Simulation summary

Crystal; System; Functional; Remark; Q_B(Rh) [e]; Total spin moment M_tot [μ_B]
an extra Rh atom in amorphous SrTiO3; charge 0, mean over cells' lowest sites; DFT-r2SCAN; a learned potential made the glass; 0.07; 1